Computed values

| Compound | Space group | System | Theory | Remark | Result |
|---|---|---|---|---|---|
| LaPd | Cmcm | - | RPBE | not checked against measurements | resistivity–mean free path product for transport along a, constant-λ approximation 13.8 ×10⁻¹⁶ Ω m²; (ρ₀λ)_b, constant mean free path 17.8 ×10⁻¹⁶ Ω m²; ρλ along the c axis at constant λ 9.68 ×10⁻¹⁶ Ω m²; directionally averaged resistivity–mean free path product, constant-λ approximation 12.9 ×10⁻¹⁶ Ω m² |
| Mo6SbS8 | R-3 | r2SCAN-optimized geometry | r²SCAN + SOC | - | resistivity–mean free path product for transport along a, constant-λ approximation 69.1 ×10⁻¹⁶ Ω m²; ρλ along the c axis at constant λ 26.8 ×10⁻¹⁶ Ω m²; ρ×λ figure of merit (constant mean free path, from the isotropic average of the conductivity tensor) 45.2 ×10⁻¹⁶ Ω m² |
| YNiSi | Pnma | r2SCAN structure, axes b < a < c | DFT-HSE06 | - | resistivity–mean free path product for transport along a, constant-λ approximation 21.2 ×10⁻¹⁶ Ω m²; (ρ₀λ)_b, constant mean free path 10.1 ×10⁻¹⁶ Ω m²; ρλ along the c axis at constant λ 21.3 ×10⁻¹⁶ Ω m²; ρ×λ figure of merit (constant mean free path, from the isotropic average of the conductivity tensor) 15.6 ×10⁻¹⁶ Ω m² |
| CsCl-type MgRh | - | r2SCAN-optimized geometry | DFT-PBEsol | - | ρ₀λ product (constant mean free path approximation) 7.65 ×10⁻¹⁶ Ω m² |
| Sc3Ni2Si3 | Cmcm | structure optimized with r2SCAN, axes chosen so that c > b > a | DFT-PBEsol | - | resistivity–mean free path product for transport along a, constant-λ approximation 22.0 ×10⁻¹⁶ Ω m²; (ρ₀λ)_b, constant mean free path 23.0 ×10⁻¹⁶ Ω m²; ρλ along the c axis at constant λ 39.3 ×10⁻¹⁶ Ω m²; ρ×λ figure of merit (constant mean free path, from the isotropic average of the conductivity tensor) 26.2 ×10⁻¹⁶ Ω m² |
| Hf2S | P6_3/mmc | r2SCAN-optimized geometry | DFT-HSE06 | - | resistivity–mean free path product for transport along a, constant-λ approximation 26.3 ×10⁻¹⁶ Ω m²; ρλ along the c axis at constant λ 28.8 ×10⁻¹⁶ Ω m²; ρ×λ figure of merit (constant mean free path, from the isotropic average of the conductivity tensor) 27.0 ×10⁻¹⁶ Ω m² |
| CaAu2 | Imma | r2SCAN structure, axes a < b < c | LAK | - | resistivity–mean free path product for transport along a, constant-λ approximation 13.2 ×10⁻¹⁶ Ω m²; (ρ₀λ)_b, constant mean free path 23.2 ×10⁻¹⁶ Ω m²; ρλ along the c axis at constant λ 15.0 ×10⁻¹⁶ Ω m²; ρ×λ figure of merit (constant mean free path, from the isotropic average of the conductivity tensor) 16.2 ×10⁻¹⁶ Ω m² |
| Hf2Pd2In | P4/mbm | - | RPBE | not checked against measurements; the lattice has imaginary phonons at 295 K in one or more functionals | resistivity–mean free path product for transport along a, constant-λ approximation 33.3 ×10⁻¹⁶ Ω m²; ρλ along the c axis at constant λ 8.53 ×10⁻¹⁶ Ω m²; directionally averaged resistivity–mean free path product, constant-λ approximation 16.9 ×10⁻¹⁶ Ω m² |
| Ta2Be | I4/mcm | - | RPBE | not checked against measurements | resistivity–mean free path product for transport along a, constant-λ approximation 14.0 ×10⁻¹⁶ Ω m²; ρλ along the c axis at constant λ 9.07 ×10⁻¹⁶ Ω m²; directionally averaged resistivity–mean free path product, constant-λ approximation 11.8 ×10⁻¹⁶ Ω m² |
| LiMgAuSn | F-43m | r2SCAN-optimized geometry | DFT-HSE06 | the lattice has imaginary phonons at 295 K in one or more functionals | ρ₀λ product (constant mean free path approximation) 30.1 ×10⁻¹⁶ Ω m² |
| Lu5Ge3 | P6_3/mcm | r2SCAN-optimized geometry | DFT-PBEsol | - | resistivity–mean free path product for transport along a, constant-λ approximation 41.9 ×10⁻¹⁶ Ω m²; ρλ along the c axis at constant λ 29.4 ×10⁻¹⁶ Ω m²; ρ×λ figure of merit (constant mean free path, from the isotropic average of the conductivity tensor) 36.7 ×10⁻¹⁶ Ω m² |
| CaIrIn4 | Pmma | r2SCAN structure, axes b < c < a | DFT-r2SCAN | - | resistivity–mean free path product for transport along a, constant-λ approximation 39.0 ×10⁻¹⁶ Ω m²; (ρ₀λ)_b, constant mean free path 20.9 ×10⁻¹⁶ Ω m²; ρλ along the c axis at constant λ 38.1 ×10⁻¹⁶ Ω m²; ρ×λ figure of merit (constant mean free path, from the isotropic average of the conductivity tensor) 30.0 ×10⁻¹⁶ Ω m² |
| hcp Cd | - | r2SCAN-optimized geometry | DFT-r2SCAN | - | resistivity–mean free path product for transport along a, constant-λ approximation 12.3 ×10⁻¹⁶ Ω m²; ρλ along the c axis at constant λ 12.5 ×10⁻¹⁶ Ω m²; ρ×λ figure of merit (constant mean free path, from the isotropic average of the conductivity tensor) 12.4 ×10⁻¹⁶ Ω m² |
| Sc3MgRu2 | P4/mmm | - | LAK | not checked against measurements | resistivity–mean free path product for transport along a, constant-λ approximation 12.8 ×10⁻¹⁶ Ω m²; ρλ along the c axis at constant λ 12.6 ×10⁻¹⁶ Ω m²; directionally averaged resistivity–mean free path product, constant-λ approximation 12.7 ×10⁻¹⁶ Ω m² |
| CaBe2Ge2-type YIr2Si2 | - | r2SCAN-optimized geometry | DFT-HSE06 | - | resistivity–mean free path product for transport along a, constant-λ approximation 12.1 ×10⁻¹⁶ Ω m²; ρλ along the c axis at constant λ 50.0 ×10⁻¹⁶ Ω m²; ρ×λ figure of merit (constant mean free path, from the isotropic average of the conductivity tensor) 16.2 ×10⁻¹⁶ Ω m² |
| fcc Ca | Fm-3m | - | r²SCAN + SOC | not checked against measurements | ρ₀λ product (constant mean free path approximation) 12.7 ×10⁻¹⁶ Ω m² |
| CsCl-type CaCd | - | r2SCAN-optimized geometry | r²SCAN + SOC | - | ρ₀λ product (constant mean free path approximation) 10.8 ×10⁻¹⁶ Ω m² |
| WGe2 | Pnma | r²SCAN geometry, b < a < c setting | DFT-r2SCAN | - | resistivity–mean free path product for transport along a, constant-λ approximation 87.5 ×10⁻¹⁶ Ω m²; (ρ₀λ)_b, constant mean free path 56.6 ×10⁻¹⁶ Ω m²; ρλ along the c axis at constant λ 80.7 ×10⁻¹⁶ Ω m²; ρ×λ figure of merit (constant mean free path, from the isotropic average of the conductivity tensor) 72.3 ×10⁻¹⁶ Ω m² |
| PtSbS | P213 | r2SCAN structure | LAK | - | ρ₀λ product (constant mean free path approximation) 32.1 ×10⁻¹⁶ Ω m² |
| LaPdPb | P-62m | r2SCAN-optimized geometry | r²SCAN + SOC | - | resistivity–mean free path product for transport along a, constant-λ approximation 58.9 ×10⁻¹⁶ Ω m²; ρλ along the c axis at constant λ 24.6 ×10⁻¹⁶ Ω m²; ρ×λ figure of merit (constant mean free path, from the isotropic average of the conductivity tensor) 40.2 ×10⁻¹⁶ Ω m² |
| AuAl | P2_1/m | - | r²SCAN + SOC | not checked against measurements | ρ_xx λ along a in the constant-mean-free-path approximation 20.1 ×10⁻¹⁶ Ω m²; ρλ product (constant mean free path), yy, along b 15.4 ×10⁻¹⁶ Ω m²; zz component of the ρλ product, constant mean free path approximation 9.97 ×10⁻¹⁶ Ω m²; ρλ product (constant mean free path), xz 0.913 ×10⁻¹⁶ Ω m²; directionally averaged resistivity–mean free path product, constant-λ approximation 13.9 ×10⁻¹⁶ Ω m² |
| CaCu5-type SrCu5 | - | r2SCAN-optimized geometry | DFT-PBEsol | - | resistivity–mean free path product for transport along a, constant-λ approximation 13.5 ×10⁻¹⁶ Ω m²; ρλ along the c axis at constant λ 7.30 ×10⁻¹⁶ Ω m²; ρ×λ figure of merit (constant mean free path, from the isotropic average of the conductivity tensor) 10.5 ×10⁻¹⁶ Ω m² |
| YPd2Sn | Fm-3m | r2SCAN structure | r²SCAN + SOC | the lattice has imaginary phonons at 295 K in one or more functionals | ρ₀λ product (constant mean free path approximation) 14.4 ×10⁻¹⁶ Ω m² |
| PtSbSe | P213 | r2SCAN structure | r²SCAN + SOC | - | ρ₀λ product (constant mean free path approximation) 22.3 ×10⁻¹⁶ Ω m² |